β-Si3N4(0001) with 6.0 NH2 and 6.0 NH per nm², etch step (*N)HfF3 + H2O(g) → *NH + HfF3(OH)(g) (H2O breaking the last Hf-N back bond; once the site has reacted with 2 HF; Hf in place of the reacting Si atom; the site also has a dative bond to *NH2), 1.50 nm² cell by HSE06-D3(BJ)//r²SCAN+rVV10 → calculated pre-reaction bandgap of the thin slab with surface states 4.68 eV, E_HOMO (slab, before reaction, vs. vacuum) -5.72 eV, E_LUMO (slab, before reaction, vs. vacuum) -1.04 eV, calculated Eg (thin slab with surface states, after the step, any gaseous product desorbed) 4.17 eV, top of the slab's occupied states relative to vacuum at the end of the step, with any evolved gas removed -4.89 eV, E_LUMO − E_vac of the slab (after the step, any gaseous product desorbed) -0.73 eV
Si(111):CH₃ (one CH₃ bound to each first-layer Si), etch step (*Si)3Si(CH3) + HF(g) + HF(g) → (*Si)2SiF(CH3) + *SiH + HF(g) (HF breaking the Si-Si back bond, with a second HF as the proton's relay), lateral cell size: 1.15 nm² by HSE06-D3(BJ)//r²SCAN+rVV10 (remark: its k-points omit Γ, so the gap may be too wide) → calculated pre-reaction bandgap of the thin slab with surface states 1.81 eV, E_HOMO (slab, before reaction, vs. vacuum) -4.37 eV, E_LUMO (slab, before reaction, vs. vacuum) -2.56 eV, calculated Eg (thin slab with surface states, after the step, any gaseous product desorbed) 1.88 eV, top of the slab's occupied states relative to vacuum at the end of the step, with any evolved gas removed -4.52 eV, E_LUMO − E_vac of the slab (after the step, any gaseous product desorbed) -2.63 eV
α-cristobalite SiO₂(101) at a single-silanol coverage of 4.9 groups/nm², etch step (*O)3Zr(OH) + HCl(g) → (*O)3ZrCl + H2O(g) (HCl replacing OH; Zr in place of the reacting Si atom), lateral cell size: 1.63 nm² by HSE06-D3(BJ)//r²SCAN+rVV10 → calculated pre-reaction bandgap of the thin slab with surface states 7.52 eV, E_HOMO (slab, before reaction, vs. vacuum) -9.06 eV, E_LUMO (slab, before reaction, vs. vacuum) -1.54 eV, calculated Eg (thin slab with surface states, after the step, any gaseous product desorbed) 7.22 eV, top of the slab's occupied states relative to vacuum at the end of the step, with any evolved gas removed -9.04 eV, E_LUMO − E_vac of the slab (after the step, any gaseous product desorbed) -1.82 eV